Simulation summary

With SevenNet-l3i5 (machine-learned potential), we obtain for Ca2Hf3O8 (C2/m) an E_form of -3.41 eV/atom.
Calculations on La3Ti3Al2C2 (Fmmm) with DFT (PBEsol) yield an E_form of -0.16 eV/atom.
Calculations on IrGaGe (F-43m) with DFT-LDA yield a density of electronic states g(E) within roughly 0.2 eV on either side of the Fermi level of 0.555 states/eV per atom, an average Fermi velocity of 6.900 10⁵ m/s, a Hill shear modulus of 18.33 GPa, a Hill Young's modulus EH of 52.95 GPa, an elastic modulus C11 of 178.6 GPa and an elastic modulus C12 of 148.0 GPa.
Calculations on Au3AlRh2S6 (C2/m) with PET-OMAD-S (machine-learned potential) yield a Hill shear modulus of 31.69 GPa, a Hill Young's modulus EH of 85.93 GPa, a highest Γ-point phonon frequency of the simulation cell of 437.2 cm-1, a ΔH_mix relative to AuRhS2 (R-3m) and AuAlS2 (R-3m) of -17.22 meV per atom, a Poisson's ratio (Voigt–Reuss–Hill average) of 0.356 and a longitudinal sound speed in the polycrystalline material of 4.321 km s⁻¹.
With DFT (PBEsol), we obtain for B2 RuAl (-1.5% (110) biaxial strain) a density of electronic states g(E) within roughly 0.2 eV on either side of the Fermi level of 0.754 states/eV per atom, an average Fermi velocity of 5.780 10⁵ m/s, a strain energy per atom of 8.217 meV per atom and an average in-plane normal stress (+ tensile, − compressive) of -6.890 GPa.
With PET-MAD-S 1.6 (machine-learned potential), we obtain for Zn2Cd3S2Te3 (Imm2) an E_form of -0.68 eV/atom.
With r2SCAN+SOC, we obtain for BaRhZn2 (R-3m) a density of electronic states g(E) within roughly 0.2 eV on either side of the Fermi level of 0.510 states/eV per atom.
Calculations on Ag2BaSrSb2 (P-4m2) with SevenNet-l3i5 (machine-learned potential) yield an E_form of -0.54 eV/atom.
Calculations on HfTiSe2Te2 (P3m1) with OFR2 (remark: doubtful: it includes the strain energy of another functional's geometry) yield an E_form of -1.08 eV/atom.
With r2SCAN+rVV10, we obtain for AgAuGa2Se4 (I-4) (remark: doubtful: the gap is so narrow that the bands may be inverted) a harmonic average of the effective mass of holes over crystal directions of 0.096 m0.
With DFT (PBEsol), we obtain for Fe2Al3Ga (C2) a calculated VBM–CBM gap of 0.16 eV.
With HSEsol, we obtain for NbTiRuC (P-6m2) a calculated VBM–CBM gap of 0.00 eV.
Calculations on MoAs2 (C2/m) (-0.8% (001) biaxial strain) with SCAN+rVV10 yield a density of electronic states g(E) within roughly 0.2 eV on either side of the Fermi level of 0.293 states/eV per atom.
With HSE06+D3(BJ), we obtain for Tl4BiSb3 (I4/mmm) a density of electronic states g(E) within roughly 0.2 eV on either side of the Fermi level of 0.383 states/eV per atom.
Calculations on Sr2ScWS3O3 (Cm) with PET-OMAD-S (machine-learned potential) (remark: without LO-TO splitting) yield a maximum zone-center phonon frequency (no LO-TO splitting) of 725 cm-1.
Calculations on Ca2AuPd (P4/mmm) with DFT (PBEsol) yield a density of electronic states g(E) within roughly 0.2 eV on either side of the Fermi level of 0.450 states/eV per atom, an average Fermi velocity of 6.686 10⁵ m/s, a Hill shear modulus of 26.67 GPa, a Hill Young's modulus EH of 69.68 GPa, an elastic modulus C11 of 97.07 GPa and an elastic modulus C12 of 35.85 GPa.